DFT results

SiO2 [Pnnm] | DFT-r2SCAN | calculated E_gap 6.3 eV; vs expt.: SiO2 (amorphous, fused silica): band gap 9.0 eV (298 K)